Simulation summary

thermal (plasma-free) ALD of Ir on Ir(211), Ir(acac)(CO)2 + N2H4 chemistry, doses: 10 Pa for 2 s then 100 Pa for 10 s, with 5 s purges, acac: acetylacetonate; a mean-field microkinetic model on RPBE//rev-vdW-DF2 (worse than guessing on published processes) (remark: this model missed its lab check; every site acts as a step edge in the model; the precursor already loosens a ligand as it lands; the model has no sink for the precursor's carbon, so any that stays limits growth; no sign that the precursor is stable); maximum ALD window temperature in a 50–400 °C scan: 400 °C
an extra Bi atom in hydrogenated amorphous silicon carbonitride (SiCN:H) with 39% H, charge +1, Fermi level at mid-gap, mean over cells' lowest sites; r2SCAN (remark: not checked against measurements; the glass is a bond-switching model; the glass settled further in some cells); dissolution energy relative to bulk Bi: 2.68 eV; E_sol vs. isolated Bi atom: 0.40 eV
bare Ru(0001), (cyclopentadienyl)tris(dimethylamido)hafnium adsorbed on a full inhibitor layer of benzotriazole (bound by benzotriazole → C6H5N3*; 1.9 per nm²), less one molecule per cell,, 1.57 nm² cell, gas at 10 Pa; transition-state theory on r2SCAN+rVV10 (remark: not checked against measurements; with estimated vibrations); log10 of the fractional coverage of physisorbed or chemisorbed intact molecules in equilibrium with the gas at 250 °C, not counting reactions: -2.1
gas-phase dissociation CH3C≡CH⁺ → CH3CC + H⁺, parent molecule: propyne; ωB97M-V//ωB97X-D3(BJ) (remark: not checked against measurements); dissociation energy at 0 K: 9.23 eV
beryllium (P63/mmc), brittle cleavage parallel to the (0001) crystallographic plane; r2SCAN (remark: this method missed its lab check; leaves out plastic flow and lattice trapping); K_Ic (Griffith): 1.17 MPa m^0.5
gas-phase dissociative electron attachment e⁻ + LaCl2(NHMe) → LaCl2⁻ + NHMe; CCSD(T)//ωB97X-D3(BJ) (remark: not checked against measurements); thermochemical reaction threshold ΔE(0 K): 2.53 eV
LiPd2Sn (Fm-3m); HSE06 (remark: not checked against measurements; the lattice has imaginary phonons at 295 K in one or more functionals); product of bulk resistivity and electron mean free path, ρ₀λ, for constant mean free path: 8.31 ×10⁻¹⁶ Ω m²
W_In-H complex near the a-Al2O3/a-In3GaZn2O8 interface, 0.3 Å deep in a-In3GaZn2O8, measured from interface 1; HSE06 (remark: one site in one model; not checked against measurements); DFT reaction energy of passivation against H2 molecules, EF at mid-gap in amorphous In3GaZn2O8 (negative values exothermic): -0.79 eV
gaseous BClI⁻, singlet, anion of: chloroiodoboron; ωB97X-D3(BJ); harmonic frequency ω_1 (of 3 modes, lowest first): 148 1/cm; harmonic frequency ω_2 (of 3 modes, lowest first): 336 1/cm; harmonic frequency ω_3 (of 3 modes, lowest first): 600 1/cm
a-In–Ga–Zn–O with cation ratio In:Ga:Zn = 3:1:1, Ga atom (bonded to 5 O; 3.28 Å from the defect) at an O vacancy holding one H (charge +1; as H on metal; the missing O was bonded to 3 In; nearest metals In at 2.1 Å, In at 2.1 Å, In at 2.1 Å, Ga at 3.5 Å and In at 3.8 Å); r2SCAN (remark: not checked against measurements; a learned potential made the glass; without the cell's charged background, about 0.2 eV higher per unit of positive charge; with the core hole its sign may differ); initial-state contribution to the Ga 1s binding energy shift from the average over Ga atoms in the defect-free film: -0.03 eV; initial-state contribution to the Ga 1s binding energy shift, referenced to the same atom with no defect present: 0.01 eV
dissociative ionization of gaseous WO2(OH) into WO(OH) + O⁺ + 2 e⁻ by electron impact; ωB97M-V//ωB97X-D3(BJ) (remark: not checked against measurements); thermochemical reaction threshold ΔE(0 K): 20.90 eV
a-In–Ga–Zn–O with cation ratio In:Ga:Zn = 1:1:4, O atom (bonded to 1 Ga and 3 Zn; to 1 In, 1 Ga and 2 Zn without the defect; 3.53 Å from the defect) at interstitial H (charge +1; as a hydroxyl; nearest metals Zn at 2.3 Å, Zn at 2.4 Å, Zn at 2.4 Å, Zn at 2.6 Å and Zn at 2.7 Å); r2SCAN (remark: such values missed their lab check; a learned potential made the glass; includes a lasting rearrangement of the glass); ¹⁷O quadrupole coupling constant (C_Q): 3.28 MHz; EFG asymmetry parameter η: 0.81